HSE06-D3(BJ)//r2SCAN+rVV10 gives the etch step (*O)Si(OH)3 + HF(g) → *OH + SiF(OH)3(g) (HF breaking the last Si-O back bond; once the site has reacted with 2 H2O) on noncrystalline SiO<sub>2</sub> surface with 4.1 OH per 100 Å² (scission of the 1.63 Å bond at the Si with starting Si-O bonds of 1.61, 1.61, 1.63 and 1.65 Å, in-plane cell area 1.45 nm²) (remark: one patch of a glass that a learned potential made; one site of one small amorphous model; the surface is metastable, as it has a lower form) a calculated E<sub>g</sub> of the thin slab before reaction, surface states included of 7.34 eV, a vacuum-referenced highest occupied eigenvalue of the slab prior to the step of -8.98 eV, a slab LUMO energy vs. vacuum before the reaction step of -1.64 eV, a calculated HOMO–LUMO gap of the thin slab after the step (including surface states, any gaseous product removed) of 7.53 eV, a vacuum-aligned highest occupied level of the product slab, free of gaseous products of -8.93 eV and a lowest unoccupied orbital energy ε<sub>LUMO</sub> of the slab relative to E<sub>vac</sub> (post-step, any volatile product removed) of -1.40 eV.
HSE06-D3(BJ)//r2SCAN+rVV10 gives the etch step (*Ge)(*Si)(*SiCl)GeCl + HCl(g) → (*Ge)(*SiCl)GeCl2 + *SiH (HCl breaking the Ge-Si back bond) on Si0.5Ge0.5(100)-(2×1), with one Cl on each dimer atom (at the Ge that starts bonded to Cl at 2.16, Si at 2.41, Si at 2.47 and Ge at 2.44 Å, whose 2.41 Å bond breaks, 1.22 nm² cell) (remark: its k-points omit Γ, so the gap may be too wide; one random arrangement of the alloy; other bonds change too; the product probably lies well above its usual form) a calculated gap between the highest occupied and lowest unoccupied levels of the thin slab with adsorbed products, including surface states of 2.07 eV.
r2SCAN+rVV10 predicts that the etch step (*N)2(*NH)Si(NH2) + HCl(g) → (*N)2(*NH)SiCl + NH3(g) (HCl replacing NH2) on amorphous Si3N4 with 4.3 NH2 and 4.3 NH per nm² (at the Si that starts bonded to N at 1.71, N at 1.71, N at 1.81 and N at 1.85 Å, whose 1.71 Å bond breaks, 1.16 nm² cell) (remark: one patch of a glass that a learned potential made; one site of one small amorphous model; the saddle covers only a later part of the step; the surface is metastable, as it has a lower form) has a calculated electronic band gap of the thin slab in the transition structure, with surface states included of 3.35 eV.
HSE06-D3(BJ)//r2SCAN+rVV10 predicts that the etch step (*O)2(*SiH)SiH + H2O2(g) → (*O)(*SiH)SiH(OH) + *OOH (H2O2 breaking the Si-O back bond; O inserted in two of its back bonds) on Si(100)(2×1) with two H atoms per dimer (one on each Si) (simulation cell of 1.18 nm²) (remark: its k-points omit Γ, so the gap may be too wide) has a calculated E<sub>g</sub> of the thin slab before reaction, surface states included of 2.23 eV, a vacuum-referenced highest occupied eigenvalue of the slab prior to the step of -5.53 eV, a slab LUMO energy vs. vacuum before the reaction step of -3.29 eV, a calculated HOMO–LUMO gap of the thin slab after the step (including surface states, any gaseous product removed) of 2.27 eV, a vacuum-aligned highest occupied level of the product slab, free of gaseous products of -5.88 eV and a lowest unoccupied orbital energy ε<sub>LUMO</sub> of the slab relative to E<sub>vac</sub> (post-step, any volatile product removed) of -3.61 eV.
HSE06-D3(BJ)//r2SCAN+rVV10 gives the etch step (*Ge)(*GeH)2GeH + HF(g) + HF(g) → (*Ge)(*GeH)2GeF + HF(g) + H2(g) (HF replacing H, with a second HF as the proton's relay) on H-covered Ge(110) with one adatom bound to each topmost Ge (simulation cell of 1.36 nm²) (remark: its k-points omit Γ, so the gap may be too wide) a calculated E<sub>g</sub> of the thin slab before reaction, surface states included of 2.47 eV, a vacuum-referenced highest occupied eigenvalue of the slab prior to the step of -5.15 eV, a slab LUMO energy vs. vacuum before the reaction step of -2.68 eV, a calculated electronic band gap of the thin slab in the transition structure, with surface states included of 2.12 eV, a calculated HOMO–LUMO gap of the thin slab after the step (including surface states, any gaseous product removed) of 2.48 eV and a vacuum-aligned highest occupied level of the product slab, free of gaseous products of -5.36 eV.
HSE06-D3(BJ)//r2SCAN+rVV10 gives the etch step (*NH)2(*O)Si(OH) + HF(g) → (*NH)2(*O)SiF + H2O(g) (HF replacing OH) on non-crystalline Si<sub>2</sub>N<sub>2</sub>O with functional groups at areal densities of 1.7 nm⁻² (NH<sub>2</sub>), 3.4 nm⁻² (OH) and 3.4 nm⁻² (NH) (attack on the 1.62 Å bond of the Si with pre-reaction bonds to O (1.62, 1.66 Å) and N (1.70, 1.73 Å), in a cell of 1.18 nm²) (remark: one patch of a glass that a learned potential made; one site of one small amorphous model; the surface is metastable, as it has a lower form) a calculated E<sub>g</sub> of the thin slab before reaction, surface states included of 5.19 eV, a vacuum-referenced highest occupied eigenvalue of the slab prior to the step of -6.25 eV and a slab LUMO energy vs. vacuum before the reaction step of -1.06 eV.
r2SCAN+rVV10 predicts that the etch step *Al + *OH + HCl(g) → *Al-Cl + H2O(g) (HCl turning OH into H2O) on AlN(10-10), with one OH on each top Al and one H on each top N (0.93 nm² cell) (remark: the saddle covers only a later part of the step; the surface is metastable, as it has a lower form) has a calculated electronic band gap of the thin slab in the transition structure, with surface states included of 5.08 eV.
HSE06-D3(BJ)//r2SCAN+rVV10 gives the etch step (*C)3Si(OH) + HBr(g) → (*C)3SiBr + H2O(g) (HBr replacing OH) on 4H-SiC(0001), with one OH on each top Si atom (0.98 nm² cell) (remark: on the hexagonally stacked one of this polytype's two terraces; the saddle covers only a later part of the step; the saddle may be that of another motion) a calculated electronic band gap of the thin slab in the transition structure, with surface states included of 2.42 eV.